[DFT (r2SCAN)] low-density amorphous InGaZnO4 (4.75 g/cm³), O atom (bonded to 1 Ga and 2 Zn; 3.71 Å from the defect) at interstitial H (charge +1; as a hydroxyl; nearest metals Ga at 2.4 Å, Zn at 2.5 Å, Zn at 2.7 Å, Zn at 2.7 Å and Zn at 3.2 Å) (remark: such values missed their lab check; a learned potential made the glass): quadrupole coupling C_Q of ¹⁷O = 5.50 MHz, field-gradient asymmetry η = 0.47
[LAK on r2SCAN geometries] amorphous In-Ga-Zn-O (In:Ga:Zn = 5:1:6), O atom (bonded to 1 In and 3 Zn; 3.20 Å from the defect) at an O vacancy holding two H (charge +2; as one H on metal and a hydroxyl; the missing O was bonded to 2 In and 1 Ga; nearest metals Ga at 1.7 Å, In at 2.1 Å, Zn at 3.2 Å, In at 3.3 Å and Zn at 3.4 Å) (remark: such values missed their lab check; a learned potential made the glass): quadrupole coupling C_Q of ¹⁷O = 3.16 MHz
[DFT (r2SCAN)] amorphous In-Ga-Zn-O (In:Ga:Zn = 1:2:1), O atom (bonded to 3 Ga; 3.00 Å from the defect) at an O vacancy holding two H (charge +2; as one H on metal and a hydroxyl; the missing O was bonded to 1 In, 2 Ga and 1 Zn; nearest metals Zn at 1.8 Å, In at 2.0 Å, Ga at 2.4 Å, Ga at 2.8 Å and Ga at 3.2 Å) (remark: such values missed their lab check; a learned potential made the glass; includes a lasting rearrangement of the glass): quadrupole coupling C_Q of ¹⁷O = 4.36 MHz, field-gradient asymmetry η = 0.34
[HSE06 on r2SCAN geometries] amorphous In-Ga-Zn oxide (In:Ga:Zn = 4:2:3), O atom (bonded to 2 In and 2 Ga; 2.74 Å from the defect) at an O vacancy (charge +2; the missing O was bonded to 1 In, 2 Ga and 1 Zn; nearest metals In at 2.2 Å, Ga at 2.2 Å, Ga at 2.4 Å, Zn at 3.1 Å and Ga at 3.2 Å) (remark: such values missed their lab check; a learned potential made the glass; the structure isn't a minimum in HSE06): quadrupole coupling C_Q of ¹⁷O = -2.16 MHz
[HSE06 on r2SCAN geometries] amorphous In-Ga-Zn oxide (In:Ga:Zn = 2:2:1), O atom (bonded to 2 In and 1 Ga; 2.76 Å from the defect) at interstitial H (charge -1; as H on metal; nearest metals In at 1.9 Å, In at 2.0 Å, In at 2.8 Å, In at 3.1 Å and In at 3.4 Å) (remark: such values missed their lab check; a learned potential made the glass; usually not the lowest form at this charge): quadrupole coupling C_Q of ¹⁷O = 5.54 MHz
[LAK on r2SCAN geometries] amorphous In-Ga-Zn oxide (In:Ga:Zn = 2:1:1), O atom (bonded to 3 In and 1 Zn; 3.78 Å from the defect) at an O vacancy (charge +2; the missing O was bonded to 4 In; nearest metals In at 2.1 Å, In at 2.2 Å, In at 2.6 Å, In at 2.9 Å and In at 3.5 Å) (remark: such values missed their lab check; a learned potential made the glass): quadrupole coupling C_Q of ¹⁷O = -3.09 MHz